{"formula": "Eu₂Co₄AsP₃", "sg": "No. 38", "xc": "HSE", "spin polarisation near the Fermi level [%]": 15.41, "largest spin moment on one atom [μB]": 6.888}
{"formula": "Rh3Zn2Sb", "sg": "P-3m1", "xc": "LDA", "energy of formation [eV per atom]": -0.43}
{"formula": "ZnAgCu", "sg": "P3m1", "xc": "GGA-PBEsol", "bulk modulus [GPa]": 125}
{"formula": "ZnLu2O4", "sg": "Fd-3m", "xc": "GGA-PBEsol", "lowest optical phonon at the zone centre (negative if imaginary) [cm⁻¹]": 38.88}